Calculated properties

| Formula | Symmetry | Theory | Remark | Formation energy [eV per atom] |
|---|---|---|---|---|
| Ca6ZnGa | I4/mmm, No. 139 | LDA | doubtful: it includes the strain energy of another functional's geometry | -0.2 |